Simulation summary

Crystal & System & Method & Remark & Energy relative to the bulk rutile (P42/mnm) phase [meV per cation] & Energy of the crystal that it was cut from relative to the bulk rutile (P42/mnm) phase [meV per cation] \\
\hline
unsupported (001) nanosheet of 3 cation layers taken from the Pbcn polymorph of TiO2 (isostructural with α-PbO2) & indexed on a 4.5 × 5.5 × 4.9 Å cell, bare & r2SCAN on r2SCAN+rVV10 geometries & not checked against measurements; these methods wrongly put other TiO2 phases below rutile & 727.5 & -19.5 \\